Relaxed structures from a DFT study of C on Hf's site near the interface of amorphous HfO2 on amorphous InGaZn4O7

They can include metastable forms and reference structures, such as a clean host or a free molecule. Learned potentials proposed many of the starting structures, and made any amorphous part.

A periodic cell (CGa11Hf39In11O157Zn44, charge +4), relaxed in r2SCAN:
263
Lattice="11 0 0 0 11 0 0 0 26.5684" pbc="T T T"
O 4.372 8.627 0.142
O 10.918 7.129 0.561
O 2.93 6.488 0.683
In 1.438 2.529 0.875
O 9.681 9.5 0.895
O 6.713 8.951 0.982
Zn 7.322 7.115 1.149
Zn 0.11 10.796 1.071
O 6.171 5.554 1.331
O 1.875 9.988 1.312
Zn 5.928 1.802 1.455
O 1.272 4.485 1.491
Zn 2.857 8.371 1.491
O 5.196 10.991 1.521
In 7.966 10.491 1.645
O 10.832 1.571 2.032
Zn 4.403 6.006 1.988
Zn 3.321 0.067 2.083
Zn 10.131 7.92 2.196
O 7.767 1.441 2.334
O 2.632 1.848 2.462
O 5.383 3.276 2.548
Zn 5.496 9.145 2.602
O 8.869 4.12 2.685
Zn 6.916 4.38 2.726
Ga 9.276 2.353 2.804
O 8.391 7.245 2.797
O 4.221 7.777 2.887
Zn 1.466 5.167 3.239
O 3.456 5.391 3.619
O 0.099 6.493 3.626
O 7.046 9.939 3.601
Zn 0.978 1.833 3.707
In 3.725 3.202 3.751
O 10.255 9.153 3.896
O 4.023 10.526 3.921
In 9.054 5.71 4.129
Zn 5.795 0.252 4.369
O 1.713 3.51 4.432
O 9.955 1.856 4.522
O 2.196 8.332 4.537
O 7.083 4.86 4.628
Ga 3.612 7.001 4.647
Zn 8.219 8.746 4.579
Ga 0.413 7.937 4.739
Zn 10.178 10.921 4.721
O 1.29 0.267 5.022
O 5.054 2.054 4.993
Ga 2.771 10.013 5.111
Zn 6.413 3.316 5.497
O 8.235 7.159 5.681
O 5.083 7.351 5.706
Zn 1.054 4.683 5.918
O 10.05 4.949 5.857
O 8.877 10.301 6.046
Zn 9.59 3.05 6.12
Zn 6.53 6.1 6.134
O 2.418 6.085 6.241
O 6.032 10.833 6.355
O 0.083 7.867 6.534
Ga 1.206 1.344 6.571
O 7.789 2.398 6.714
Zn 5.402 8.963 6.729
Zn 4.724 1.298 6.752
O 3.364 9.46 6.808
Ga 7.724 0.475 6.889
O 0.496 2.99 6.896
O 5.367 4.494 6.867
O 2.888 1.099 7.261
In 9.47 6.537 7.342
Zn 10.269 9.529 7.323
Zn 3.719 5.283 7.491
Zn 2.005 7.631 7.515
O 0.034 0.327 7.578
O 7.6 5.532 7.978
Ga 2.719 10.448 8.347
In 6.599 3.646 8.441
O 6.377 8.33 8.36
O 5.235 2.014 8.505
O 7.729 0.278 8.701
Zn 0.623 3.819 8.706
O 10.644 5.479 8.73
O 9.433 8.359 8.689
O 1.443 9.118 8.674
O 2.599 4.132 8.874
O 3.497 6.88 8.858
Zn 3.331 2.354 9.188
Ga 0.223 0.888 9.336
Zn 4.641 8.362 9.422
O 4.211 10.263 9.543
Zn 5.796 0.523 9.606
O 2.047 0.774 9.637
O 10.57 2.528 9.741
In 6.758 6.457 9.66
In 7.781 9.355 9.721
O 5.373 4.866 10.029
In 0.002 8.88 10.224
Zn 8.397 1.388 10.331
O 10.125 10.81 10.293
O 7.401 3.1 10.415
In 3.322 5.448 10.438
Ga 10.345 5.817 10.49
O 8.481 6.057 10.9
O 0.635 7.03 10.92
O 5.996 8.008 10.871
O 4.058 2.107 11.052
O 7.005 10.985 11.055
In 3.184 0.041 11.392
Zn 5.613 3.316 11.37
O 8.976 8.822 11.431
Zn 8.503 4.197 11.648
Zn 10.924 2.511 11.714
O 10.525 4.445 11.743
O 1.632 9.606 11.731
O 2.382 4.449 12.112
Zn 2.075 7.788 12.058
Zn 9.394 10.6 12.147
O 3.753 6.773 12.171
O 1.306 1.359 12.338
O 9.186 1.594 12.267
Zn 8.309 7.376 12.478
Zn 2.805 2.56 12.607
Ga 5.138 7.984 12.577
O 4.669 9.847 12.557
Zn 6.413 10.828 12.867
O 5.339 4.035 13.179
Zn 0.784 5.126 13.17
O 6.569 7.09 13.395
Zn 1.044 10.762 13.383
O 3.797 1.012 13.466
O 8.288 4.13 13.597
Zn 3.649 5.035 13.616
O 1.362 7.045 13.696
O 6.648 1.604 13.774
Ga 8.381 2.288 13.811
O 10.246 9.986 13.798
Zn 6.624 5.171 13.982
O 9.403 6.781 13.961
Zn 10.752 8.098 14.207
O 7.221 9.643 14.253
O 3.199 3.175 14.352
Zn 4.077 10.29 14.519
O 4.548 8.254 14.637
Hf 4.974 2.293 14.745
O 2.138 9.732 14.701
O 0.027 4.51 14.758
O 9.32 1.513 15.192
Hf 2.612 7.647 15.219
Hf 9.378 5.288 15.341
Hf 8.818 10.414 15.327
O 3.126 5.719 15.407
Hf 6.655 7.971 15.421
O 1.673 1.061 15.61
O 7.224 6.004 15.686
O 4.777 0.623 15.985
O 5.175 3.764 16.111
O 0.692 8.019 16.067
O 8.537 8.491 16.16
O 8.227 3.835 16.263
O 10.41 10.155 16.519
O 7.582 0.444 16.608
C 1.943 1.719 16.632
Hf 1.39 10.077 16.674
O 2.111 2.963 16.787
O 2.97 8.734 16.985
O 5.896 8.993 17.02
O 5.144 6.337 17.1
Hf 8.756 2.108 17.157
Hf 3.531 4.811 17.212
O 9.809 6.121 17.195
Hf 6.639 4.746 17.392
Hf 10.151 8.077 17.454
Hf 5.835 0.011 17.656
O 1.892 0.987 17.782
O 10.266 3.635 18.104
Hf 4.437 7.897 18.163
O 7.246 2.819 18.294
O 10.103 1.099 18.381
O 2.92 6.314 18.425
O 0.588 9.344 18.501
O 4.911 4.247 18.579
Hf 0.69 2.48 18.778
O 7.639 5.892 18.79
O 4.597 9.895 18.905
O 8.871 8.677 18.974
O 7.36 0.202 19.079
O 5.032 1.499 19.195
O 2.244 3.872 19.187
Hf 9.533 5.237 19.251
O 0.22 6.875 19.378
Hf 9.225 10.654 19.645
O 5.586 7.475 19.832
Hf 4.121 3.252 20.134
Hf 7.111 2.014 20.248
Hf 1.762 5.709 20.177
Hf 7.625 7.721 20.301
O 8.581 3.671 20.382
Hf 1.024 8.816 20.36
O 2.318 10.395 20.533
Hf 4.304 10.984 20.541
O 0.505 2.016 20.642
O 10.904 4.674 20.751
O 2.646 7.61 20.767
O 8.848 1.157 20.896
O 8.915 6.433 21.012
O 10.804 10.359 21.033
O 3.261 1.684 21.179
O 5.841 3.39 21.151
O 3.516 4.996 21.228
O 8.277 9.553 21.302
O 6.085 0.567 21.45
Hf 9.833 2.783 21.681
Hf 4.66 7.395 21.683
Hf 1.541 0.727 21.93
O 4.658 9.461 21.883
O 10.928 8.005 22.073
O 6.667 8.01 22.167
O 1.345 5.918 22.364
O 5.765 5.892 22.626
Hf 10.169 5.971 22.569
Hf 6.555 10.072 22.7
O 7.889 2.602 22.76
Hf 9.883 9.865 22.884
O 10.783 1.143 23.019
O 1.697 3.213 22.985
Hf 6.478 4.074 22.996
O 1.555 9.774 23.023
Hf 2.893 4.673 23.187
O 10.288 3.988 23.257
O 3.563 7.245 23.382
Hf 1.547 7.74 23.431
O 8.249 5.469 23.553
O 8.255 10.88 23.584
O 4.585 3.503 23.662
O 2.375 0.977 23.831
O 8.848 8.224 23.762
Hf 7.071 7.114 24.113
O 5.713 0.638 24.261
Hf 0.51 2.482 24.537
O 10.96 6.758 24.487
O 6.043 8.923 24.505
Hf 7.713 1.463 24.707
O 10.743 9.702 24.786
Hf 4.032 1.894 24.876
Zn 9.086 4.124 24.921
O 2.437 5.661 24.9
O 7.127 3.553 25.023
Hf 1.818 10.437 25.084
O 9.491 2.158 25.167
O 5.58 6.117 25.261
O 2.147 8.418 25.258
Hf 3.874 7.15 25.5
O 2.39 2.92 25.615
Hf 9.832 8.118 25.67
O 3.659 0.062 25.814
O 10.958 4.117 25.766
O 8.121 7.089 25.942
O 0.77 0.916 26.062
Hf 5.536 10.184 26.08
O 7.294 0.341 26.345
Zn 5.897 4.436 26.295
O 5.149 2.626 26.41
Hf 1.067 5.654 26.439

A periodic cell (CGa11Hf39In11O157Zn44, charge +2), relaxed in r2SCAN:
263
Lattice="11 0 0 0 11 0 0 0 26.5684" pbc="T T T"
O 4.38 8.564 0.102
O 2.915 6.408 0.646
O 10.916 7.096 0.582
In 1.503 2.501 0.88
O 9.694 9.489 0.914
O 6.713 8.961 0.983
Zn 0.134 10.769 1.115
Zn 7.313 7.113 1.163
O 6.17 5.535 1.316
O 1.884 9.941 1.342
O 1.2 4.453 1.445
Zn 5.885 1.786 1.464
Zn 2.868 8.325 1.458
O 5.168 10.972 1.536
In 7.962 10.488 1.643
O 10.853 1.56 2.033
Zn 4.411 5.973 1.978
Zn 3.312 0.025 2.133
Zn 10.137 7.894 2.217
O 7.779 1.435 2.329
O 2.643 1.827 2.486
O 5.378 3.262 2.571
Zn 5.506 9.128 2.607
O 8.885 4.109 2.69
Zn 6.922 4.359 2.715
Ga 9.289 2.345 2.797
O 8.394 7.237 2.807
O 4.215 7.758 2.862
Zn 1.447 5.148 3.188
O 3.429 5.387 3.599
O 0.103 6.483 3.64
O 7.042 9.94 3.613
Zn 0.976 1.824 3.718
In 3.732 3.201 3.768
O 10.264 9.15 3.904
O 4.015 10.521 3.967
In 9.037 5.699 4.14
Zn 5.791 0.248 4.385
O 1.706 3.511 4.418
O 9.958 1.85 4.525
O 2.194 8.33 4.544
O 7.078 4.862 4.63
Ga 3.602 6.997 4.627
Zn 8.219 8.725 4.561
Zn 10.168 10.914 4.731
Ga 0.412 7.929 4.753
O 1.28 0.257 5.039
O 5.05 2.051 5.02
Ga 2.761 10.003 5.147
Zn 6.403 3.333 5.502
O 8.261 7.165 5.691
O 5.073 7.355 5.68
Zn 1.055 4.686 5.902
O 10.053 4.94 5.863
Zn 9.587 3.045 6.122
Zn 6.527 6.113 6.121
O 8.881 10.311 6.067
O 2.419 6.077 6.241
O 6.023 10.83 6.374
Ga 1.202 1.336 6.586
O 0.098 7.88 6.551
O 7.786 2.393 6.724
Zn 5.398 8.955 6.719
Zn 4.721 1.308 6.777
O 3.345 9.427 6.841
Ga 7.716 0.472 6.904
O 0.507 2.99 6.898
O 5.354 4.477 6.89
O 2.884 1.064 7.26
In 9.472 6.544 7.34
Zn 10.261 9.533 7.341
Zn 3.716 5.284 7.499
Zn 2.017 7.647 7.522
O 0.035 0.331 7.605
O 7.617 5.515 7.989
O 6.373 8.325 8.342
In 6.586 3.645 8.449
Ga 2.716 10.448 8.378
O 5.221 2.01 8.533
O 7.717 0.271 8.717
Zn 0.637 3.838 8.704
O 10.675 5.511 8.724
O 9.427 8.366 8.711
O 1.438 9.126 8.709
O 2.606 4.141 8.903
O 3.504 6.881 8.863
Zn 3.337 2.371 9.243
Ga 0.233 0.909 9.356
Zn 4.648 8.362 9.419
Zn 5.783 0.521 9.629
In 6.768 6.457 9.643
O 4.205 10.259 9.57
O 2.058 0.794 9.659
O 10.591 2.554 9.745
In 7.766 9.351 9.744
O 5.382 4.877 10.061
Zn 8.378 1.38 10.348
In 10.996 8.908 10.252
O 10.122 10.843 10.309
O 7.393 3.1 10.419
In 3.334 5.466 10.465
Ga 10.354 5.846 10.48
O 8.492 6.081 10.891
O 6.048 8.028 10.85
O 0.625 7.059 10.96
O 4.061 2.12 11.096
O 6.994 10.993 11.073
In 3.188 0.066 11.439
Zn 5.611 3.328 11.411
O 8.987 8.848 11.449
Zn 8.514 4.21 11.615
Zn 10.918 2.534 11.725
O 10.534 4.468 11.721
O 1.617 9.65 11.762
O 2.402 4.492 12.149
O 3.759 6.84 12.129
Zn 2.086 7.838 12.076
Zn 9.411 10.626 12.169
O 9.175 1.617 12.268
O 1.296 1.391 12.368
Zn 8.325 7.386 12.483
Ga 5.158 8.006 12.543
O 4.675 9.838 12.561
Zn 2.785 2.585 12.672
Zn 6.384 10.862 12.886
Zn 0.782 5.176 13.148
O 5.309 4.051 13.224
O 6.569 7.108 13.382
O 3.808 1.002 13.498
Zn 1.057 10.819 13.456
O 8.278 4.159 13.554
Zn 3.612 5.018 13.697
O 1.389 7.075 13.717
O 6.625 1.639 13.776
Ga 8.358 2.32 13.809
O 10.26 10.002 13.815
Zn 6.621 5.188 13.978
O 9.422 6.802 13.968
Zn 10.773 8.119 14.218
O 7.221 9.663 14.244
O 3.159 3.177 14.453
Zn 4.077 10.3 14.549
O 0.006 4.516 14.704
O 4.553 8.263 14.675
O 2.147 9.728 14.727
Hf 4.941 2.305 14.779
O 9.314 1.521 15.162
Hf 9.378 5.287 15.325
Hf 2.619 7.678 15.254
Hf 8.813 10.441 15.319
Hf 6.639 7.987 15.407
O 3.112 5.746 15.464
O 1.538 0.968 15.619
O 7.244 6.035 15.67
O 4.787 0.647 16.02
O 0.7 8.044 16.102
O 8.522 8.512 16.15
O 5.157 3.772 16.176
O 8.154 3.825 16.165
O 10.381 10.165 16.544
O 7.583 0.46 16.596
C 1.655 1.697 16.642
O 1.525 2.941 16.723
Hf 1.387 10.093 16.723
O 2.981 8.775 17.032
O 5.925 9.041 17.012
Hf 8.76 2.153 17.137
O 5.2 6.395 17.086
O 9.828 6.165 17.17
Hf 3.633 4.876 17.258
Hf 6.696 4.776 17.402
Hf 10.111 8.137 17.431
Hf 5.874 0.058 17.668
O 1.808 1.02 17.794
O 10.112 3.68 17.915
Hf 4.507 7.968 18.158
O 7.274 2.859 18.312
O 10.089 1.193 18.393
O 3.002 6.411 18.461
O 0.523 9.392 18.543
O 5.046 4.371 18.64
Hf 0.619 2.728 18.799
O 7.702 5.918 18.789
O 2.495 3.876 18.898
O 4.649 9.924 18.92
O 8.857 8.694 18.977
O 7.421 0.245 19.081
O 5.06 1.51 19.17
Hf 9.633 5.276 19.181
O 0.257 6.904 19.415
Hf 9.304 10.69 19.612
O 5.635 7.507 19.835
Hf 4.191 3.226 20.069
O 0.281 4.371 20.122
Hf 1.856 5.707 20.086
Hf 7.196 2.034 20.286
O 8.765 3.644 20.348
Hf 7.676 7.695 20.315
Hf 1.038 8.794 20.377
O 2.361 10.367 20.549
Hf 4.33 0.002 20.552
O 0.509 1.895 20.61
O 8.884 1.104 20.946
O 2.661 7.594 20.855
O 9.023 6.395 20.99
O 10.837 10.333 21.037
O 5.886 3.405 21.127
O 3.294 1.697 21.177
O 3.421 4.853 21.223
O 8.316 9.529 21.313
O 6.122 0.574 21.432
Hf 9.89 2.729 21.712
Hf 4.687 7.414 21.688
Hf 1.557 0.725 21.91
O 4.701 9.474 21.878
O 10.956 8.035 22.1
O 6.704 7.989 22.188
O 1.236 5.857 22.289
O 5.714 5.87 22.574
O 7.862 2.595 22.7
Hf 6.588 10.068 22.678
Hf 9.974 6.196 22.791
O 1.488 3.063 22.901
Hf 9.914 9.875 22.871
O 10.769 1.031 23.031
Hf 6.421 4.063 23.019
O 1.606 9.725 23.043
O 10.177 4.176 23.065
Hf 2.702 4.516 23.121
O 3.627 7.33 23.402
Hf 1.608 7.676 23.39
O 4.485 3.469 23.616
O 8.12 5.472 23.593
O 8.26 10.811 23.623
O 8.946 8.038 23.701
O 2.352 0.953 23.854
O 5.712 0.648 24.234
Hf 7.023 7.115 24.154
O 6.102 8.957 24.503
Hf 0.491 2.341 24.592
O 0.014 6.762 24.571
Hf 7.691 1.45 24.692
Zn 9.08 4.081 24.844
O 2.405 5.65 24.788
O 10.723 9.694 24.792
Hf 4.043 1.86 24.879
O 7.089 3.496 24.999
O 9.496 2.104 25.102
Hf 1.833 10.368 25.073
O 5.576 6.07 25.242
O 2.121 8.354 25.264
Hf 3.863 7.088 25.487
O 2.353 2.926 25.569
O 10.948 4.103 25.643
Hf 9.853 8.121 25.717
O 3.664 0.004 25.795
O 8.12 7.142 25.945
O 0.804 0.863 26.096
Hf 5.538 10.153 26.109
O 7.275 0.358 26.347
Zn 5.886 4.371 26.31
O 5.045 2.595 26.432
Hf 1.044 5.627 26.371

A periodic cell (CGa11Hf39In11O157Zn44, charge +2), relaxed in r2SCAN:
263
Lattice="11 0 0 0 11 0 0 0 26.5684" pbc="T T T"
O 4.382 8.564 0.036
O 2.926 6.38 0.6
O 10.915 7.083 0.59
In 1.481 2.52 0.874
O 6.717 8.98 0.943
O 9.684 9.484 0.932
Zn 0.106 10.781 1.13
Zn 7.3 7.132 1.172
O 1.88 9.956 1.244
O 6.159 5.555 1.316
O 1.178 4.471 1.436
Zn 2.862 8.327 1.37
Zn 5.855 1.802 1.46
O 5.15 10.98 1.523
In 7.942 10.514 1.614
O 10.83 1.568 2.04
Zn 4.386 5.959 1.953
Zn 3.294 0.033 2.111
Zn 10.128 7.885 2.226
O 7.755 1.445 2.334
O 2.613 1.832 2.481
O 5.342 3.281 2.569
Zn 5.498 9.152 2.558
O 8.866 4.114 2.707
Zn 6.896 4.365 2.717
Ga 9.264 2.351 2.804
O 8.38 7.247 2.827
O 4.194 7.783 2.808
Zn 1.424 5.158 3.184
O 3.403 5.418 3.601
O 7.021 9.945 3.602
Zn 0.955 1.832 3.719
O 0.078 6.482 3.665
In 3.712 3.205 3.767
O 10.251 9.155 3.92
O 3.982 10.537 3.961
In 9.008 5.696 4.156
Zn 5.767 0.24 4.388
O 1.689 3.521 4.423
O 9.937 1.853 4.535
Zn 8.187 8.699 4.518
O 7.049 4.875 4.641
Ga 3.616 7.056 4.554
O 2.175 8.334 4.554
Zn 10.131 10.916 4.741
Ga 0.39 7.93 4.773
O 1.262 0.266 5.04
O 5.035 2.059 5.032
Ga 2.74 10.014 5.149
Zn 6.374 3.35 5.514
O 8.233 7.177 5.714
O 5.036 7.38 5.677
Zn 1.023 4.686 5.913
O 10.02 4.937 5.886
Zn 9.56 3.04 6.126
Zn 6.493 6.135 6.111
O 8.852 10.334 6.091
O 2.356 6.065 6.311
O 5.997 10.824 6.387
Ga 1.195 1.335 6.588
O 0.066 7.894 6.572
Zn 4.718 1.313 6.789
O 7.761 2.405 6.752
Zn 5.373 8.955 6.756
O 3.309 9.434 6.85
Ga 7.68 0.48 6.933
O 0.484 2.979 6.913
O 5.355 4.507 6.928
O 2.879 1.076 7.271
Zn 10.194 9.526 7.347
In 9.438 6.542 7.352
Zn 3.705 5.302 7.488
Zn 1.983 7.642 7.532
O 0.052 0.293 7.606
O 7.616 5.529 8.084
O 6.349 8.326 8.399
Ga 2.688 10.444 8.38
O 5.232 2.024 8.543
In 6.596 3.662 8.471
O 7.688 0.275 8.747
Zn 0.635 3.842 8.704
O 10.677 5.524 8.733
O 9.413 8.36 8.757
O 1.456 9.087 8.778
O 3.524 6.896 8.892
O 2.6 4.134 8.958
Zn 3.35 2.36 9.23
Ga 0.192 0.905 9.34
Zn 4.638 8.393 9.482
O 2.019 0.814 9.639
O 4.169 10.277 9.595
Zn 5.742 0.555 9.709
O 10.576 2.559 9.749
In 6.739 6.492 9.72
In 7.758 9.367 9.793
O 5.381 4.89 10.151
In 10.982 8.886 10.287
O 10.09 10.836 10.306
Zn 8.376 1.373 10.371
O 7.387 3.093 10.468
In 3.336 5.498 10.461
Ga 10.312 5.845 10.471
O 6.04 8.118 10.942
O 8.475 6.075 10.953
O 7.004 0.001 11.114
O 4.121 2.029 11.098
O 0.604 7.013 11.062
In 3.081 0.091 11.413
Zn 5.601 3.315 11.443
O 9.002 8.832 11.503
Zn 8.526 4.19 11.638
Zn 10.964 2.541 11.706
O 10.551 4.474 11.742
O 1.541 9.692 11.787
O 3.812 6.931 12.139
Zn 2.149 7.942 12.057
O 2.451 4.6 12.232
Zn 9.461 10.616 12.192
O 1.376 1.407 12.341
O 9.247 1.618 12.286
Zn 2.809 2.73 12.539
Zn 8.355 7.377 12.567
Ga 5.164 8.155 12.667
O 4.583 10.054 12.675
Zn 6.438 10.817 12.924
Zn 0.728 5.529 12.969
O 5.217 4.053 13.294
O 6.576 7.107 13.439
O 8.329 4.128 13.596
Zn 3.721 5.387 13.553
Zn 1.029 10.979 13.621
O 1.452 7.256 13.716
O 6.707 1.625 13.759
Ga 8.449 2.282 13.833
O 3.623 1.642 13.903
O 9.593 6.684 13.947
O 10.263 10.043 13.862
Zn 6.628 5.174 13.967
Zn 10.784 8.182 14.294
O 7.221 9.65 14.304
O 0.419 3.206 14.612
O 4.568 8.339 14.647
Zn 4.062 10.473 14.639
Hf 5.154 2.312 14.818
O 0.328 4.651 14.765
O 2.163 9.956 14.901
O 9.295 1.498 15.238
Hf 2.613 7.802 15.342
O 1.173 1.356 15.428
Hf 9.327 5.286 15.394
O 3.169 5.843 15.354
Hf 8.825 10.394 15.402
C 1.29 2.597 15.486
Hf 6.605 7.942 15.517
O 7.362 6.001 15.648
O 4.936 0.671 16.032
O 5.122 3.872 16.084
O 0.708 7.92 16.111
O 2.041 3.283 16.223
O 8.156 3.798 16.199
O 8.557 8.449 16.164
O 10.45 10.118 16.565
O 7.629 0.422 16.682
Hf 1.447 10.352 16.921
O 5.335 6.555 16.976
Hf 3.515 4.794 17.114
O 9.833 6.101 17.145
O 2.99 8.88 17.097
O 5.947 9.09 17.055
Hf 8.756 2.132 17.235
Hf 6.669 4.8 17.434
Hf 10.209 8.106 17.467
Hf 5.907 0.072 17.744
O 10.296 3.562 17.817
O 1.891 0.926 17.976
Hf 4.512 7.969 18.171
O 2.991 6.359 18.297
O 10.102 1.092 18.394
O 7.285 2.933 18.373
O 4.96 4.407 18.536
O 0.596 9.335 18.566
Hf 0.793 2.418 18.673
O 2.435 3.825 18.775
O 7.735 5.907 18.771
O 8.881 8.716 18.976
O 4.709 9.905 18.977
O 5.038 1.499 19.15
O 7.454 0.35 19.158
Hf 9.676 5.166 19.155
O 0.24 6.824 19.309
Hf 9.293 10.695 19.69
O 5.656 7.478 19.815
Hf 4.189 3.199 19.997
Hf 1.846 5.654 19.987
O 0.262 4.307 20.219
Hf 7.7 7.67 20.279
Hf 7.258 2.088 20.448
O 8.803 3.669 20.356
Hf 1.088 8.78 20.399
O 0.677 1.826 20.532
Hf 4.36 0.016 20.576
O 2.414 10.295 20.628
O 2.726 7.526 20.689
O 9.07 6.396 20.93
O 9.026 1.207 20.986
O 5.841 3.479 21.067
O 10.878 10.321 21.051
O 3.326 1.687 21.206
O 3.312 4.736 21.15
O 8.33 9.549 21.324
O 6.149 0.572 21.446
Hf 10.185 2.838 21.57
Hf 4.676 7.451 21.667
O 4.735 9.492 21.896
Hf 1.606 0.67 21.96
O 10.971 8.039 22.106
O 6.732 7.954 22.161
O 1.243 5.881 22.256
O 5.559 5.87 22.516
O 7.635 2.561 22.662
Hf 6.622 10.038 22.666
O 1.365 3.049 22.83
Hf 9.93 6.213 22.761
Hf 9.934 9.907 22.892
O 10.792 1.03 22.997
Hf 6.343 4.104 23.02
O 10.106 4.201 23.035
Hf 2.632 4.482 23.06
O 1.613 9.716 23.107
O 3.593 7.448 23.39
O 8.045 5.513 23.484
Hf 1.567 7.654 23.452
O 4.422 3.468 23.599
O 8.265 10.832 23.614
O 8.949 8.057 23.708
O 2.319 0.968 23.899
Hf 7.039 7.138 24.177
O 5.675 0.647 24.253
O 6.13 8.975 24.482
Hf 7.644 1.492 24.63
Hf 0.449 2.311 24.592
O 10.971 6.735 24.579
O 2.379 5.676 24.712
Zn 9.062 4.086 24.811
O 10.709 9.706 24.818
Hf 4.024 1.88 24.894
O 7.099 3.552 24.989
O 9.469 2.093 25.052
Hf 1.836 10.355 25.149
O 5.576 6.061 25.201
O 2.057 8.32 25.333
Hf 3.866 7.077 25.442
O 2.313 2.964 25.548
O 10.919 4.103 25.621
Hf 9.851 8.12 25.733
O 3.655 0.025 25.819
O 8.128 7.12 25.947
O 0.779 0.875 26.113
Hf 5.544 10.182 26.084
O 7.26 0.398 26.325
Zn 5.898 4.382 26.322
Hf 1.035 5.623 26.339
O 5.023 2.624 26.424
